When Ge4NbNi4W3 (No. 6) is calculated with r2SCAN, the calculated bandgap is 0.0 eV.
When AgCo7Ta4 (No. 166) is calculated with HSEsol, the net spin moment is 1.4 μB/atom.